low-density a-InGaZnO4 model with ρ = 5.24 g·cm⁻³, O atom (bonded to 2 Ga and 1 Zn; 3.05 Å from the defect) at interstitial H (charge -1; as H on metal; nearest metals Zn at 1.7 Å, Zn at 1.8 Å, Zn at 3.5 Å, Ga at 3.6 Å and In at 3.7 Å) | LAK on r²SCAN geometries (remark: such values missed their lab check; a learned potential made the glass; usually not the lowest form at this charge; includes a lasting rearrangement of the glass) | oxygen-17 quadrupolar coupling C_Q 3.59 MHz